A Ru substitutional on Ge in zincblende GeSi [No. 216] (ordered model, charge q = 0, n_def = 1×10²⁰ cm⁻³) was studied in PBEsol (partly with r²SCAN force constants) + T-matrix and Boltzmann transport (remark: the same calculation in r2SCAN missed its lab check; from a small supercell, whose images affect the defect strongly; the real, disordered material conducts heat much less well), where its avg. phonon-defect relaxation rate 1/τ_def (f = 0.5 THz) equals 0.011 ns⁻¹, its avg. phonon-defect relaxation rate 1/τ_def (f = 1 THz) equals 0.18 ns⁻¹, its avg. phonon-defect relaxation rate 1/τ_def (f = 1.5 THz) equals 0.96 ns⁻¹, its avg. phonon-defect relaxation rate 1/τ_def (f = 2 THz) equals 9.1 ns⁻¹, its avg. phonon-defect relaxation rate 1/τ_def (f = 3 THz) equals 50 ns⁻¹ and its avg. phonon-defect relaxation rate 1/τ_def (f = 4 THz) equals 47 ns⁻¹.
A Pt substitutional on Mg in periclase (MgO) (neutral defect with 2 unpaired electrons, concentration 1 × 10²⁰ cm⁻³) was studied in r²SCAN + T-matrix and Boltzmann transport (remark: this method missed its lab check; leaves out scattering by the defect's spin or reorientation), where its avg. phonon-defect relaxation rate 1/τ_def (f = 2 THz) equals 9.8 ns⁻¹, its avg. phonon-defect relaxation rate 1/τ_def (f = 3 THz) equals 340 ns⁻¹, its avg. phonon-defect relaxation rate 1/τ_def (f = 4 THz) equals 230 ns⁻¹, its avg. phonon-defect relaxation rate 1/τ_def (f = 6 THz) equals 57 ns⁻¹, its avg. phonon-defect relaxation rate 1/τ_def (f = 8 THz) equals 51 ns⁻¹ and its avg. phonon-defect relaxation rate 1/τ_def (f = 12 THz) equals 130 ns⁻¹.